First-principles data

compound & symmetry & method & remark & result \\
\hline
AgAsS & Pnma & MACE-MPA-0 (machine-learned potential) & - & average volume per atom 24.4 Å^3/atom \\
In2Ni3Sn2 & C2/m & PET-OMat-S (machine-learned potential) & doubtful: it relaxed to a cell whose proportions differ from the given one's by over 8% & lowest optical phonon frequency at Γ (imaginary shown as negative) 38.82 cm^-1 \\